First-principles data

orthorhombic NbW (Cmmm), (010) slab, 6.8 Å film / r2SCAN / work function φ 4.77 eV